Calculated properties

Calculations on Ag2MgGeO4 (space group Pc) with r²SCAN yield an atomic volume of 13.8 Å³/atom.
Calculations on BaSnF6 (space group R-3) with HSE yield a calculated bandgap energy of 7.87 eV.
With r²SCAN, we obtain for Y2Zr2N3 (space group C2/m) a calculated density of 6.16 g/cm3, an energy relative to the most stable decomposition products of 42 meV/atom, a cohesive energy per atom of 6.53 eV per atom and a total density of states (TDOS) at EF of 0.33 per eV per atom.
With r²SCAN, we obtain for Pd20Te7 (space group R-3) an average interband ε2 from 800 to 2500 nm of 39.9, a ⟨σ_abs⟩/V over the 700–1350 nm band for a small sphere in H₂O of 5.4 μm² per μm³ and a ⟨σ_abs⟩/V over the 400–700 nm band for a small sphere in H₂O of 17.6 μm² per μm³.
Calculations on Y2NiAu (space group Amm2) with r²SCAN yield a ΔEf of -0.64 eV per atom.
With r2SCAN with the gap of HSE06, with independent particles, we obtain for YBiO3 (space group R3c) an extinction coefficient κ of the film at a wavelength of 532 nm of 0.00 and a refractive index n of the film at 532 nm of 2.27.
Calculations on NaInS2 (space group R-3m) with r2SCAN with independent particles and HSE06's gap, at 589 nm yield a birefringence at 589 nm (if below the direct band gap) of 0.112 and a refractive index at 589 nm (for photon energies below the direct gap) of 2.44.
Calculations on IrBi2 (space group Pnnm) with r2SCAN+rVV10 yield a magnetic moment of 0.00 μB/atom.
Calculations on MgTi2O2(PO4)2 (space group P21/c) with r2SCAN0 yield a ΔEf of -3.01 eV per atom.
Calculations on KInO (space group C2/m) with r²SCAN yield an e-ph coupling parameter for 0.1 excess electrons per atom using the r²SCAN functional of 0.41, a logarithmic average phonon frequency ω_log at a doping of 0.1 electrons per atom in r2SCAN of 15.9 meV, a Tc (anisotropic, r2SCAN, 0.1 e⁻/atom doping) of 0.8 K and a SC transition temperature (r2SCAN, electron-doped, 0.1 e⁻/atom) of 0.7 K.
Calculations on CaZn2O3 (space group Cmc21) with r²SCAN yield a calculated density of 4.54 g/cm3, an energy relative to the most stable decomposition products of 44 meV/atom and a cohesive energy per atom of 4.36 eV per atom.
With r²SCAN, we obtain for SrAu8Zn4 (space group I4/mmm) an atomic volume of 17.8 Å³/atom.
With r²SCAN, we obtain for the (110) surface of Ba3Sn5 (space group Cmcm) a γ_surf of 0.48 J/m².
Calculations on the (0001) face of Nb2CH (space group P3m1) with r²SCAN yield a γ_surf of 1.85 J/m².
With HSE06, with r2SCAN's spin-orbit correction, we obtain for stannite Cu2ZnSiTe4 (space group I-42m) a calculated band gap energy Eg of the photodiode material of 0.95 eV.
Calculations on RuRh4 (space group R-3m) with optB86b-vdW yield a magnetic moment of 0.00 μB/atom.